Simulation summary

Crystal	Symmetry	Case	Functional	Remark	Result
bare Cu(111)	-	reaction CH3O3S* + H2 → MeSO3H + H* at a full inhibitor layer of methanesulfonic acid (bound by MeSO3H → CH3SO3* + ½ H2; 5.4 per nm²), 1.48 nm² cell	rev-vdW-DF2//r2SCAN+rVV10	r2SCAN+rVV10 missed its lab check on layers' densities and losses	ETS − EIS, with the adsorbed state as initial state (IS) 0.53 eV; transition-state energy relative to the separated reactants 0.65 eV; reaction energy with the products still adsorbed, referenced to the separated reactants -0.34 eV; net reaction energy with reactants and products at infinite separation 0.42 eV; energy of desorption of the volatile product 0.77 eV
a-Al2O3 with a surface OH coverage of 7.2 per nm²	-	MoO2Cl2 adsorbed on a full inhibitor layer of aniline (bound by aniline + OH* → C6H6N* + H2O; 4.5 per nm²), simulation cell cross-section 1.11 nm²	optB88-vdW//r2SCAN+rVV10	not checked against measurements; one patch of a glass that a learned potential made; the slab has a lower form	adsorption energy for molecular (undissociated) adsorption, negative if favorable -0.39 eV
dissociative electron capture by gaseous Al(GeH3)Cl2 to form the AlCl2⁻ anion and neutral GeH3	-	-	PBE0-D3(BJ)//ωB97X-D3(BJ)	not checked against measurements	thermochemical threshold at 0 K 0.65 eV
β-Si3N4(0001) with 6.0 NH2 and 6.0 NH per nm²	-	band of the antisymmetric deformation of CH3 bonded to N (4 modes per cell) at the reacting site after the step N-H* + SiMe3(NMe2) → N-SiMe2(NMe2)* + CH4, 1.5 nm² cell	rev-vdW-DF2	such values missed their lab check in r2SCAN+rVV10; the product may have lower forms	intensity-weighted centroid of the harmonic frequencies 1443 cm⁻¹
gaseous Sb(NH2)	-	name: amidoantimony	ωB97M-V//ωB97X-D3(BJ)	-	Sb 5p character of the added electron's orbital in the geometry-optimised anion 98 %; r.m.s. radius of the attached electron's orbital in the geometry-optimised anion 2.0 Å
gas-phase dissociative electron attachment e⁻ + TiMeCl → TiCl + CH3⁻	-	-	CCSD(T)//ωB97X-D3(BJ)	not checked against measurements	thermochemical threshold at 0 K 2.79 eV
(La, Ta):HfO2, antipolar orthorhombic Pbca, La/(all cations) = 12.5%, Ta/(all cations) = 12.5%	-	zero external stress, random alloy modelled by one Hf24La4Ta4O64 SQS	r2SCAN+rVV10	-	average Bader charge of La 2.14 e; average Bader charge of Hf 2.73 e; average Bader charge of Ta 3.02 e; average Bader charge of O -1.34 e
gas-phase BrCl homolysis to Br and Cl	-	-	r2SCAN-D4//ωB97X-D3(BJ)	not checked against measurements	bond dissociation energy D_0 2.24 eV
α-cristobalite SiO2(101) with 4.9 single silanols per nm², after replacing 2.5 OH per nm² by Cl	-	reaction OH(surface) + HCl(g) → Cl(surface) + H2O(g), 1.63 nm² cell	HSE06//r2SCAN+rVV10	not checked against measurements	avg. reaction energy, zero to current coverage 0.18 eV; average reaction energy from 1.2 per nm² to this coverage 0.18 eV
Ru2Al3	I4/mmm, no. 139	nitrogen in an interstitial position (N_i), most favorable position, N surrounded by 2 Al and 4 Ru atoms, supplied by NH3 decomposition with H2 evolution	RPBE on rescaled r2SCAN geometries	not checked against measurements	solution energy E_sol excluding zero-point energy 1.72 eV; solution energy including r2SCAN zero-point energy 1.32 eV
V_N defect in the vicinity of the interface between hBN and the MoS2 monolayer	-	1.8 Å into the h-BN from interface 1, at a site bonded to 3 B, Fermi level at the VBM of monolayer MoS2, against N2 molecules	HISS	one site in one model; not converged with the cell's size; not checked against measurements	E_form(q = +1) 5.42 eV
a single Cu adatom on W(110) with Au in a quarter of its top layer	-	-	r2SCAN+rVV10	the added element's arrangement is assumed	adatom–surface-atom exchange energy -0.284 eV
Ir(acac)(CO)2 adsorbed on Ir(111) precovered with 11.2 Al per nm²	-	1.61 nm² cell, acac: acetylacetonate	rev-vdW-DF2	this method missed its lab check on clean surfaces; the surface itself rearranges; a bond is so stretched that an adsorbate may be little more than its pieces; the layer rearranges into a higher form than its reference, and a lower one may exist; it may split as it lands; the search may have missed a lower arrangement of the layer	energy of adsorption (negative = exothermic) -3.89 eV
V_N–Ga_B pair in isolated 1L h-BN	-	-	HSE	-	thermodynamically stable charge state with the Fermi level at mid-gap 0.00 e; upper end of the range of stable charges 1 e; most negative stable charge state -1 e
aqueous-phase breaking of the Si-Cl bond of SiCl2(OH)-Cl by the F⁻ ion	-	microsolvated by 3 extra waters, 1 mol/L etchant, associative route, not the most favorable path found	DLPNO-CCSD(T)/CBS//B3LYP-D4 plus ωB97M-V/SMD solvation	this method missed its lab check	Gibbs free energy barrier at 25 °C (largest rise from the reactants or any preceding minimum) 56.7 kJ/mol
reaction MoCp2Cl2* + Al(CH3)2* → MoCp2Cl* + Al(CH3)2Cl* on Mo(110)	-	-	harmonic transition-state theory on r2SCAN+rVV10//rev-vdW-DF2	the same calculation in rev-vdW-DF2 missed its lab check on barriers; only an estimate, as no saddle converged	log10 of the site-normalized forward rate constant in s⁻¹ at unit coverages, 200 °C -0.3; log10 of the site-normalized forward rate constant in s⁻¹ at unit coverages, 300 °C 1.9; log10 of the site-normalized forward rate constant in s⁻¹ at unit coverages, 400 °C 3.4; log10 kb (s⁻¹ per site, unit coverages) at 300 °C -23.7
head-to-tail 90° (101) domain wall in tetragonal PbTiO3 containing a substitutional Sr_Pb defect	-	charge state 0, defect at fractional coordinates (0, 0, 0) of the nonpolar parent cell, one defect per 89 Å² of domain wall	LDA on r2SCAN+rVV10 geometries	not checked against measurements	defect–wall interaction energy, with attraction counted as positive 0.012 eV; magnitude of ΔE between the domains on either side of the wall 0.001 eV
In-Ga-O in the amorphous phase (In:Ga at. ratio 1:2)	-	22 non-hydroxyl O atoms (those within 4 Å of the defect) at an O vacancy holding two H (charge +2; as one H on metal and a hydroxyl; the missing O was bonded to 4 Ga; nearest metals Ga at 1.8 Å, Ga at 2.0 Å, Ga at 2.2 Å, Ga at 2.2 Å and Ga at 3.3 Å)	r²SCAN	not checked against measurements; a learned potential made the glass; without the cell's charged background, about 0.2 eV higher per unit of positive charge	average initial-state O 1s BE shift vs. the same atoms in the defect-free cell 0.25 eV
monoclinic ZrO2	P21/c	N on O's site, charge +2, spin 1/2, on the O site with 3 Zr at a mean 2.09 Å, about C1 symmetry, nucleus: Zr with 7 O at 2.07 to 2.30 Å, 3.13 Å from the atom with the most spin	DD-PBE0 on HSE06 geometries	-	quadrupole interaction constant eQV_zz/h for zirconium-91 -43.8 MHz; net spin within the atom's Voronoi cell 0.007 electrons
wurtzite ZnO with uncompensated vacancies on 6.25% of the O sites	-	stress-free, Zn48O45 cell, uniform polarization reversal through the layered hexagonal structure	DFT-LDA	the same calculation in r2SCAN+rVV10 missed its lab check; real films switch at far lower fields	theoretical intrinsic coercivity from the steepest slope of the polarization-reversal path, forward 20.9 MV/cm; intrinsic coercive field from max. dE/dP along the path, backward switching 20.9 MV/cm
the reaction RuF4* → RuF3* + F* on Al-terminated RuAl(100) precovered with 4.7 I per nm²	-	1.07 nm² cell	harmonic transition-state theory on r2SCAN+rVV10//rev-vdW-DF2	the same calculation in rev-vdW-DF2 missed its lab check on clean surfaces' barriers; the layer rearranges into a higher form than its reference, and a lower one may exist	base-10 logarithm of the forward reaction rate constant in s⁻¹ at 200 °C 3.2; base-10 logarithm of the forward reaction rate constant in s⁻¹ at 300 °C 4.9; base-10 logarithm of the forward reaction rate constant in s⁻¹ at 400 °C 6.2; log10 kb (s⁻¹ per site, unit coverages) at 300 °C -2.5
H2 adsorbed on Ru(0001) precovered with 5.9 C2H5 per nm²	-	1.02 nm² cell	r2SCAN+rVV10//rev-vdW-DF2	the same calculation in rev-vdW-DF2 missed its lab check on clean surfaces; a stray imaginary mode, so a lower structure may lie near; an adsorbed state may be short-lived	energy of adsorption (negative = exothermic) -0.06 eV
decomposition of CH2C(O)CHCC* to CH2CCHCC* and O* on the Sc/Si-terminated (010) surface of ScSi indexed with c < a < b	-	-	r2SCAN+rVV10//rev-vdW-DF2	the same calculation in rev-vdW-DF2 missed its lab check	Ea from the adsorbed reactant 1.44 eV
gas-phase dissociative electron attachment e⁻ + GaMe2(NHMe) → GaMe2⁻ + NHMe	-	-	B2GP-PLYP-D3(BJ)//ωB97X-D3(BJ)	not checked against measurements	thermochemical threshold at 0 K 2.77 eV
the reaction SiI2OC(CH3)(CHC(CH3)(O))* → SiIOC(CH3)(CHC(CH3)(O))* + I* on Ni/Si-terminated NiSi(111)	-	-	RPBE//rev-vdW-DF2	not checked against measurements	reaction energy for separately adsorbed reactants and products -0.46 eV
Ga2O3 (amorphous)	-	Ga atom (neighbours O at 1.84, 1.85, 1.89 and 1.99 Å; nearest metal Ga at 2.69 Å; 2.05 Å from the defect) at an O vacancy holding one H (charge 0; as H on metal; the missing O was bonded to 3 Ga; nearest metals Ga at 1.8 Å, Ga at 2.0 Å, Ga at 2.1 Å, Ga at 3.2 Å and Ga at 3.4 Å)	LAK on r2SCAN geometries	not checked against measurements; a learned potential made the glass; the isotropic part lacks core polarization; this form is never the stable one in HSE06	⁶⁹Ga Fermi-contact hyperfine constant 470 MHz; ⁶⁹Ga principal HFCC (smallest in magnitude) 438 MHz; intermediate-magnitude principal component of the gallium-69 hyperfine interaction 445 MHz; ⁶⁹Ga hyperfine principal value (largest in magnitude) 528 MHz
amorphous Si3N4 with one added Y atom	-	charge state +2, EF at midgap, averaged over the lowest-energy site of each cell	DD-PBE0 on r2SCAN geometries	not checked against measurements; a learned potential made the glass; the guest binds to a flaw of the glass in some cells; charge or spin leaves the guest in some cells; an electronic state is unsure; the glass settled further in some cells	solution energy referenced to the isolated Y atom -4.82 eV
m-phase Hf0.25Zr0.75O2 (P21/c), uncompensated V_O site fraction 1.56%	-	zero external stress, random alloy modelled by one Zr24Hf8O63 SQS	r2SCAN+rVV10	not checked against measurements	E − E_Pca2_1 -30.1 meV per formula unit
transformation of SiF(OSiH3)3 + H3PO4 into SiF(OSiH3)2(OP(O)(OH)2) + SiH3(OH) with H2O as the solvent	-	pure water as a continuum only, non-dissociated solutes at 1 mol/L	PBE0-D3(BJ)/SMD//B3LYP-D4	checked against only a few measurements	Gibbs free energy of reaction at 25 °C 15.4 kJ/mol
ZrO2:Y,Nb (12.5 and 12.5 cat%, respectively) in the monoclinic P21/c phase	-	zero external stress, random alloy modelled by one Zr24Y4Nb4O64 SQS	r²SCAN	not checked against measurements	E − E_Pca2_1 -30.5 meV per formula unit
NiSi2	Fm-3m, no. 225	vacant nickel site (Va_Ni)	r²SCAN	this method missed its lab check on diffusion in compounds; which defect holds an off-stoichiometry is unsure	effective E_f of the defect in stoichiometric material at 300 °C 0.61 eV
gas-phase reaction Al(CH3CH2CH2CH2)(CH3)2 → AlH(CH3)2 + CH3CH2CHCH2	-	-	optB88-vdW//PBE0-D3(BJ)	the same calculation in ωB97M-V missed its lab check on main-group barriers; the saddle lies below the separated products	Eyring activation enthalpy at 298 K (single step) 95.3 kJ/mol